Simulation summary

- CaSnN2 [R-3m, rhombohedral], temperature: 300, carriers: electrons, doping: 19: strained cells' stresses (r2SCAN+rVV10) longitudinal modulus used as AMSET input 303 GPa
- La3Au3BiSb3 [C2, monoclinic]: strained cells' stresses (r2SCAN) longitudinal modulus used as AMSET input 128 GPa
- CdZnSb2 [P2_1/c, monoclinic], temperature: 600, bands: hse06, carriers: electrons, doping: 19: strained cells' stresses (r2SCAN+rVV10) longitudinal modulus used as AMSET input 90 GPa
- Ge2SeS [Pmc2_1, orthorhombic], temperature: 600, bands: hse06, carriers: holes, doping: 19: strained cells' stresses (r2SCAN+rVV10) longitudinal modulus used as AMSET input 59 GPa
- HgIn2Se4 [P-42m, tetragonal], temperature: 600, bands: hse06, carriers: holes, doping: 19: strained cells' stresses (r2SCAN+rVV10) longitudinal modulus used as AMSET input 58 GPa
- Zn2Sb3As [P41], temperature: 900, bands: hse06, carriers: electrons, doping: 19: strained cells' stresses (r2SCAN) longitudinal modulus used as AMSET input 83 GPa
- Co3RhSn3Ge3Te6 [R-3]: strained cells' stresses (r2SCAN) longitudinal modulus used as AMSET input 159 GPa
- GaPON2 [P21], temperature: 300, bands: hse06, carriers: electrons, doping: 19: strained cells' stresses (r2SCAN) longitudinal modulus used as AMSET input 181 GPa
- tetragonal TlInTe2, temperature: 600, bands: hse06, carriers: electrons, doping: 19: strained cells' stresses (r2SCAN+rVV10) longitudinal modulus used as AMSET input 48 GPa
- MgPo [P6_3/mmc, hexagonal], temperature: 900, bands: hse06, carriers: electrons, doping: 19: strained cells' stresses (r2SCAN+rVV10) longitudinal modulus used as AMSET input 77 GPa
- CsNaSn2Sb2 [P3m1, trigonal], temperature: 600, bands: hse06, carriers: electrons, doping: 19: strained cells' stresses (r2SCAN+rVV10) longitudinal modulus used as AMSET input 46 GPa
- inverse perovskite Ba3SiO, temperature: 600, bands: hse06, carriers: electrons, doping: 19: strained cells' stresses (r2SCAN+rVV10) longitudinal modulus used as AMSET input 74 GPa